Computed values

PBE0 run on Se2Sn (space group #43) finished: calculated band gap Eg = 2.7 eV; vs expt.: Se2Sn (CdI2 type, P-3m1): band gap 0.97 eV (single crystal, 300 K, indirect, forbidden transitions, optical absorption edge)
rev-vdW-DF2 run on GeSe2Sn (space group #26) finished: calculated band gap Eg = 0.6 eV